Calculated properties

short-circuited MIM structure (insulator: wurtzite AlN(0001), electrodes: CoSi2(110)), 8 cation planes thick, fluorite-type CoSi2 strained to fit the film, abrupt single-domain model, at the interface that the polarization points away from | r2SCAN+rVV10 (remark: not checked against measurements) | number of contacts per unit area between film N and electrode Si atoms 9.6 per nm² | minimum d(N–Si) across the interface (film N, electrode Si) 1.84 angstrom | mean contact distance between the film's nitrogen and the electrode's silicon atoms 1.90 angstrom | number of contacts per unit area between film N and electrode Co atoms 7.2 per nm² | minimum d(N–Co) across the interface (film N, electrode Co) 2.06 angstrom | mean contact distance between the film's nitrogen and the electrode's cobalt atoms 2.20 angstrom